DFT results

* KLiTa2O6 (space group Amm2): SevenNet-0 (machine-learned potential) heat of formation -2.7 eV/atom
* ZnHgCdSe₃ (space group P3m1): GGA-PBE heat of formation -0.5 eV/atom
* GaIn₂NAs₂ (space group P3m1): GGA-PBE heat of formation 0.2 eV/atom
* YAl5N6 (space group P2/m): PET-OMAD-S (machine-learned potential) heat of formation -1.3 eV/atom